Task: estimate the WC result for cubic HfB12 [Fm-3m].
Answer: density of states within about 0.4 eV of the Fermi energy 0.098 states/eV per atom

Task: estimate the vdW-DF-C09 result for an Ir-for-Co substitution (IrCo) in cubic ZrCoNiSn [F-43m] (1/8 substitution).
Answer: density of states within about 0.4 eV of the Fermi energy 0.905 states/eV per atom

Q: What does PBEsol give for orthorhombic CaTi2IrO8 [Cmmm]?
A: The density of states within about 0.4 eV of the Fermi energy is 0.417 states/eV per atom.

Task: estimate the r²SCAN result for tetragonal ZrNb5Ir2 [P-4m2].
Answer: density of states within about 0.4 eV of the Fermi energy 0.623 states/eV per atom

Task: estimate the mBEEF result for Mo substituting for Ti (site 5 of 5) in HfTi5NbN7 [Imm2] (20% Mo).
Answer: density of states within about 0.4 eV of the Fermi energy 0.392 states/eV per atom

Q: What does optPBE-vdW give for a Cu-for-Au substitution (CuAu) (8-fold site) in rhombohedral Y3MnAu5 [R-3] (1/20 substitution)?
A: The density of states within about 0.4 eV of the Fermi energy is 0.636 states/eV per atom, the spin polarization near the Fermi level is -11.73 %, the cell spin magnetic moment is 15.47 μB and the highest spin magnetic moment among all atomic sites is 3.790 μB.

Q: What does HSEsol give for monoclinic YPdAs2 [C2/m]?
A: The density of states within about 0.4 eV of the Fermi energy is 0.506 states/eV per atom.

Q: What does r2SCAN+rVV10 give for a La-for-Nb substitution (LaNb) in anti-NiAs-type NbN (1/18 substitution)?
A: The density of states within about 0.4 eV of the Fermi energy is 0.259 states/eV per atom.

Task: estimate the vdW-DF3-opt2 result for a neutral Ag vacancy (site 2 of 3) in Sr2Ag4ZnSn3 [P-4m2] (30-atom cell).
Answer: density of states within about 0.4 eV of the Fermi energy 0.490 states/eV per atom

Q: What does PBEsol give for a neutral Se antisite on the Bi site (SeBi) in rhombohedral GeBi2Se4 [R-3m] (biaxially strained by +0.8% in the (0001) plane (ordered-cell indices), supercell of 28 atoms)?
A: The density of states within about 0.4 eV of the Fermi energy is 0.425 states/eV per atom.

Task: estimate the r²SCAN result for a Si-for-Sn substitution (SiSn) (site 2 of 2) in tetragonal AgSn4Sb5 [I4/mmm] (1/20 substitution) (remark: doubtful: the cells may differ in a second way, such as a distortion that only some of them made, so their differences needn't come from the stated change).
Answer: density of states within about 0.4 eV of the Fermi energy 0.453 states/eV per atom

Q: What does PBEsol give for monoclinic La4SnSbSe2 [P2/m] (remark: doubtful)?
A: The density of states within about 0.4 eV of the Fermi energy is 0.396 states/eV per atom.

Q: What does rVV10 give for a P-for-Se substitution (PSe) (site 3 of 3) in trigonal Zr2TiSe3Te3 [P3m1] (1/12 substitution)?
A: The density of states within about 0.4 eV of the Fermi energy is 0.325 states/eV per atom.

Q: What does r²SCAN give for a neutral Hf antisite on the Ni site (HfNi) in tetragonal ordered Hf0.5Ti0.5NiGe2 [P4mm] (simulation box of 32 atoms)?
A: The density of states within about 0.4 eV of the Fermi energy is 0.528 states/eV per atom.

Task: estimate the HSE12s result for monoclinic TiAlTa2C4 [P2/m].
Answer: density of states within about 0.4 eV of the Fermi energy 0.163 states/eV per atom

Q: What does PBEsol give for tetragonal MgMoPt6 [P4/mmm]?
A: The density of states within about 0.4 eV of the Fermi energy is 0.679 states/eV per atom.

Q: What does PBEsol give for cubic Hf4Ru7Si6 [Im-3m]?
A: The density of states within about 0.4 eV of the Fermi energy is 0.644 states/eV per atom.

Q: What does r2SCAN+D3(BJ) give for Sc4AsS2 [P21/m]?
A: The density of states within about 0.4 eV of the Fermi energy is 0.544 states/eV per atom.

Q: What does PBEsol give for an Al-for-Si substitution (AlSi) (next to 1 Ge, 4 Si and 5 W) in tetragonal WGeSi [P4mm] (1/16 substitution)?
A: The density of states within about 0.4 eV of the Fermi energy is 0.213 states/eV per atom.

Task: estimate the HSE06 result for monoclinic ordered Ba0.5Sr0.25Ca0.25 [Cm].
Answer: density of states within about 0.4 eV of the Fermi energy 1.252 states/eV per atom

Q: What does r2SCAN+SOC give for Zn substituting for Mg in BaCaMg [I4mm] (1 in 9)?
A: The density of states within about 0.4 eV of the Fermi energy is 1.015 states/eV per atom.

Q: What does HSE12s give for triclinic Mg2Au9 [P-1]?
A: The density of states within about 0.4 eV of the Fermi energy is 0.232 states/eV per atom.

Task: estimate the HSE06 result for a neutral native Ru interstitial (Ru_{i}) in monoclinic Ru5Al6 [C2/m] (simulation box of 33 atoms).
Answer: density of states within about 0.4 eV of the Fermi energy 0.510 states/eV per atom

Task: estimate the PBEsol result for neutral interstitial C (C_{i}) in orthorhombic Au8CuSn2 [Immm] (simulation box of 33 atoms).
Answer: density of states within about 0.4 eV of the Fermi energy 0.328 states/eV per atom